Computed values

Calculations on a freestanding (001)-oriented monoclinic Hf$_{0.5}$Zr$_{0.5}$O$_{2}$ (P21/c) thin film with a thickness of 6 cation layers (Hf and Zr in alternate planes, 2×1 cell, bare, doped with 1 Ca for Hf and 1 O vacancy per 53 Å² cell, dopants in the second cation layer at the face with the lower vacuum level before doping) with LDA on r2SCAN+rVV10 geometries (remark: the same calculation in r2SCAN+rVV10 missed its lab check) yield a ΔE$_{seg}$(Ca) relative to the middle of the film, < 0 if favorable of -0.467 eV per Ca.